Simulation summary

Within a mean-field microkinetic model on r²SCAN+rVV10//rev-vdW-DF2 (worse than guessing on published processes), the Rh(acac)(CO)2/purge/O3/purge/H2/purge sequence for thermal ALD of Rh on Rh(111) (doses: 10 Pa for 2 s then 100 Pa for 10 s then 100 Pa for 10 s, with 5 s purges, acac: acetylacetonate) (remark: this model missed its lab check; the model has no sink for the precursor's carbon, so any that stays limits growth; the slab's lower magnetic state isn't used; self-limited growth) is found to have a net Rh atom uptake per ALD cycle at 100 °C of 1.2 atoms/nm², a net Rh atom uptake per ALD cycle at 200 °C of 3.1 atoms/nm² and a net Rh atom uptake per ALD cycle at 300 °C of 4.8 atoms/nm².
Within a mean-field microkinetic model on rev-vdW-DF2 (worse than guessing on published processes), thermal atomic layer deposition of RhSi on Si-terminated MnP-type RhSi(011) (b < a < c) using Rh(acac)3 followed by Si2H6 (doses: 10 Pa for 2 s then 100 Pa for 10 s, with 5 s purges, acac: acetylacetonate) (remark: this model missed its lab check; growth from the precursor alone may be false; the model has no sink for the precursor's carbon, so any that stays limits growth; no growth of RhSi, with solid C favoured; that may be false, as this functional puts deposition too far uphill; not yet steady) is found to have a net Rh atom uptake per ALD cycle at 200 °C of 0.00 atoms/nm² and a net Si atom uptake per ALD cycle at 200 °C of 0.00 atoms/nm².